Relaxed structures from a DFT study of the reaction BCl2* → BCl* + Cl* (decomposition of an adsorbed fragment; the group's Cl moves to a surface Si atom that is two bonds from its site, and its B atom bonds to a surface Ge atom that is two bonds from its site) at the two atoms of one dimer (Si-BCl2 and Si-Cl) on otherwise clean Si0.5Ge0.5(001)-2×1, strained to the lattice of Si (−2.0%)

They can include metastable forms and reference structures, such as a clean host or a free molecule. Learned potentials proposed many of the starting structures, and made any amorphous part.

A slab (BCl3Ge55H34Si57), relaxed in r2SCAN+rVV10 with the first 64 atoms held:
150
Lattice="15.3748 0 0 0 15.3748 0 0 0 25" pbc="T T F"
H 1.922 0.803 6.033
H 5.766 0.766 6
H 9.609 0.803 6.033
H 13.453 0.766 6
H 1.922 3.04 6.033
H 9.609 3.04 6.033
H 5.766 3.078 6
H 13.453 3.078 6
H 1.922 4.647 6.033
H 5.766 4.647 6.033
H 9.609 4.61 6
H 13.453 4.61 6
H 1.922 6.884 6.033
H 5.766 6.884 6.033
H 9.609 6.921 6
H 13.453 6.921 6
H 1.922 8.453 6
H 5.766 8.453 6
H 9.609 8.453 6
H 13.453 8.491 6.033
H 13.453 10.728 6.033
H 1.922 10.765 6
H 5.766 10.765 6
H 9.609 10.765 6
H 1.922 12.335 6.033
H 5.766 12.335 6.033
H 9.609 12.297 6
H 13.453 12.335 6.033
H 1.922 14.571 6.033
H 5.766 14.571 6.033
H 9.609 14.609 6
H 13.453 14.571 6.033
Si 1.922 1.922 7.018
Ge 5.766 1.922 7.018
Si 9.609 1.922 7.018
Ge 13.453 1.922 7.018
Si 1.922 5.766 7.018
Si 5.766 5.766 7.018
Ge 9.609 5.766 7.018
Ge 13.453 5.766 7.018
Ge 1.922 9.609 7.018
Ge 5.766 9.609 7.018
Ge 9.609 9.609 7.018
Si 13.453 9.609 7.018
Si 1.922 13.453 7.018
Si 5.766 13.453 7.018
Ge 9.609 13.453 7.018
Si 13.453 13.453 7.018
Si 0 1.922 8.424
Ge 3.844 1.922 8.424
Si 7.687 1.922 8.424
Ge 11.531 1.922 8.424
Ge 0 5.766 8.424
Si 3.844 5.766 8.424
Ge 7.687 5.766 8.424
Ge 11.531 5.766 8.424
Ge 0 9.609 8.424
Si 3.844 9.609 8.424
Si 7.687 9.609 8.424
Si 11.531 9.609 8.424
Ge 0 13.453 8.424
Ge 3.844 13.453 8.424
Si 7.687 13.453 8.424
Si 11.531 13.453 8.424
Si 7.672 -0.001 9.797
Si 15.323 0.029 9.81
Ge 7.646 3.82 9.843
Si 11.553 3.847 9.842
Ge 15.313 3.811 9.843
Si 3.881 3.872 9.801
Si 0.01 7.685 9.802
Ge 3.857 7.682 9.81
Ge 11.567 7.708 9.82
Si 0.002 11.536 9.821
Ge 3.859 11.506 9.828
Si 7.689 11.53 9.77
Si 11.557 11.545 9.764
Ge 7.675 7.712 9.851
Ge 11.539 15.339 9.873
Ge 3.842 15.369 9.889
Si 1.902 7.713 11.124
Si 9.64 7.701 11.149
Si 1.91 11.489 11.149
Si 9.625 11.569 11.065
Si 1.846 0.023 11.155
Ge 1.952 3.81 11.152
Ge 9.612 3.829 11.213
Si 9.548 15.344 11.184
Si 13.475 0.012 11.294
Si 13.408 3.807 11.29
Ge 5.732 3.865 11.347
Ge 13.515 7.701 11.266
Ge 5.81 11.525 11.276
Ge 13.461 11.582 11.25
Ge 5.809 15.359 11.346
Ge 5.748 7.674 11.35
Si 9.718 9.652 12.36
Si 1.914 1.89 12.54
Si 9.582 1.868 12.543
Ge 1.941 5.796 12.502
Si 1.98 9.591 12.49
Ge 1.896 13.44 12.506
Si 9.569 13.413 12.511
Ge 9.543 5.828 12.602
Si 13.541 9.641 12.641
Si 13.427 1.92 12.693
Ge 13.476 5.733 12.719
Si 13.47 13.501 12.716
Ge 5.718 1.921 12.826
Ge 5.721 9.626 12.784
Ge 5.782 13.408 12.837
Ge 5.771 5.778 12.892
Si 7.893 9.618 13.76
Si 0.108 9.614 13.931
Ge 11.543 9.621 13.888
Si 0.084 5.814 14.038
Ge 11.433 13.566 13.997
Ge 0.024 1.844 14.057
Ge 11.452 1.824 14.06
Si 3.683 2.02 14.098
Ge 11.491 5.812 14.128
Si 3.693 9.676 14.11
Si 3.727 13.29 14.096
Si 0.022 13.581 14.077
Ge 7.777 1.995 14.162
Ge 3.702 5.703 14.174
Si 7.811 13.288 14.154
Ge 7.786 5.805 14.323
Si 0.968 11.601 14.775
Si 0.992 3.841 14.853
Si 10.521 3.824 14.897
Ge 2.854 15.332 14.897
Si 8.725 15.317 14.897
Si 0.677 7.745 15.23
Si 10.858 7.811 15.236
Ge 10.972 11.532 15.227
Si 3.068 7.719 15.28
Si 8.487 7.943 15.337
Si 8.572 11.332 15.296
Ge 3.241 3.798 15.737
Ge 3.213 11.505 15.675
Ge 0.467 15.362 15.701
Ge 11.016 15.35 15.699
Ge 8.292 3.832 15.831
B 7.731 9.679 16.08
H 0.093 7.786 16.599
H 11.564 11.478 16.641
Cl 6.075 9.737 16.702
Cl 11.71 7.93 17.128
Cl 3.531 7.652 17.307

A slab (BCl3Ge55H32Si57), relaxed in r2SCAN+rVV10 with the first 64 atoms held:
148
Lattice="15.3748 0 0 0 15.3748 0 0 0 25" pbc="T T F"
H 1.922 0.803 6.033
H 5.766 0.766 6
H 9.609 0.803 6.033
H 13.453 0.766 6
H 1.922 3.04 6.033
H 9.609 3.04 6.033
H 5.766 3.078 6
H 13.453 3.078 6
H 1.922 4.647 6.033
H 5.766 4.647 6.033
H 9.609 4.61 6
H 13.453 4.61 6
H 1.922 6.884 6.033
H 5.766 6.884 6.033
H 9.609 6.921 6
H 13.453 6.921 6
H 1.922 8.453 6
H 5.766 8.453 6
H 9.609 8.453 6
H 13.453 8.491 6.033
H 13.453 10.728 6.033
H 1.922 10.765 6
H 5.766 10.765 6
H 9.609 10.765 6
H 1.922 12.335 6.033
H 5.766 12.335 6.033
H 9.609 12.297 6
H 13.453 12.335 6.033
H 1.922 14.571 6.033
H 5.766 14.571 6.033
H 9.609 14.609 6
H 13.453 14.571 6.033
Si 1.922 1.922 7.018
Ge 5.766 1.922 7.018
Si 9.609 1.922 7.018
Ge 13.453 1.922 7.018
Si 1.922 5.766 7.018
Si 5.766 5.766 7.018
Ge 9.609 5.766 7.018
Ge 13.453 5.766 7.018
Ge 1.922 9.609 7.018
Ge 5.766 9.609 7.018
Ge 9.609 9.609 7.018
Si 13.453 9.609 7.018
Si 1.922 13.453 7.018
Si 5.766 13.453 7.018
Ge 9.609 13.453 7.018
Si 13.453 13.453 7.018
Si 0 1.922 8.424
Ge 3.844 1.922 8.424
Si 7.687 1.922 8.424
Ge 11.531 1.922 8.424
Ge 0 5.766 8.424
Si 3.844 5.766 8.424
Ge 7.687 5.766 8.424
Ge 11.531 5.766 8.424
Ge 0 9.609 8.424
Si 3.844 9.609 8.424
Si 7.687 9.609 8.424
Si 11.531 9.609 8.424
Ge 0 13.453 8.424
Ge 3.844 13.453 8.424
Si 7.687 13.453 8.424
Si 11.531 13.453 8.424
Si 15.326 0.03 9.808
Ge 7.646 3.82 9.841
Si 11.552 3.847 9.842
Ge 15.314 3.812 9.842
Si 3.882 3.872 9.799
Si 0.009 7.685 9.803
Ge 3.848 7.681 9.814
Ge 11.564 7.709 9.82
Si 0.004 11.535 9.821
Ge 3.862 11.506 9.828
Si 7.692 11.531 9.774
Si 11.557 11.546 9.764
Si 7.675 15.373 9.796
Ge 7.67 7.712 9.85
Ge 11.539 15.338 9.874
Ge 3.846 15.369 9.887
Ge 1.954 3.807 11.149
Si 1.893 7.712 11.138
Si 9.636 7.701 11.149
Si 1.912 11.487 11.149
Si 9.629 11.57 11.073
Si 1.85 0.022 11.15
Ge 9.61 3.829 11.211
Ge 13.461 11.585 11.249
Si 9.549 15.339 11.187
Si 13.477 0.015 11.29
Si 13.408 3.807 11.287
Ge 5.733 3.864 11.346
Ge 5.741 7.672 11.349
Ge 13.512 7.702 11.263
Ge 5.812 11.525 11.277
Ge 5.812 15.358 11.345
Si 9.709 9.651 12.365
Si 1.917 1.888 12.534
Si 9.583 1.866 12.54
Ge 1.944 5.79 12.514
Si 1.979 9.593 12.503
Ge 1.902 13.441 12.5
Si 9.568 13.407 12.527
Ge 9.54 5.827 12.6
Si 13.533 9.642 12.636
Si 13.429 1.922 12.69
Ge 13.468 5.735 12.716
Si 13.478 13.506 12.711
Ge 5.719 1.92 12.824
Ge 5.717 9.624 12.783
Ge 5.786 13.41 12.839
Ge 5.771 5.776 12.89
Si 7.882 9.615 13.761
Si 0.091 9.622 13.937
Ge 11.542 9.625 13.891
Ge 0.028 1.845 14.049
Si 0.068 5.81 14.045
Ge 11.451 13.587 14.002
Ge 11.453 1.833 14.053
Si 3.684 2.02 14.094
Ge 11.487 5.817 14.128
Si 3.696 9.677 14.116
Si 3.729 13.289 14.094
Si 0.03 13.585 14.069
Ge 7.777 1.995 14.159
Ge 3.71 5.696 14.182
Si 7.808 13.284 14.167
Ge 7.785 5.806 14.322
Si 0.966 11.603 14.775
Si 0.989 3.844 14.853
Si 10.519 3.829 14.893
Ge 2.856 15.332 14.892
Si 8.725 15.318 14.894
Si 0.699 7.744 15.173
Si 10.855 7.816 15.237
Ge 10.982 11.543 15.24
Si 3.081 7.717 15.28
Si 8.484 7.942 15.338
Si 8.579 11.328 15.297
Ge 3.24 3.792 15.742
Ge 3.214 11.507 15.678
Ge 0.469 15.364 15.697
Ge 11.017 15.368 15.697
Ge 8.291 3.832 15.829
B 7.728 9.68 16.075
Cl 6.076 9.744 16.708
Cl 11.705 7.931 17.129
Cl 3.541 7.65 17.306
